Simulation summary

According to r²SCAN, monoclinic Ag2ZnSiS2Te2 (C2) has a relative energy E_rel (reference: Fmm2 ordering) of -6.892 meV/atom. According to GGA-PBEsol, hexagonal Y2Co6Al3B (P-6m2) (-3% [0001] uniaxial strain) (remark: doubtful) has a magnetic moment of 0.00 μ_B/atom.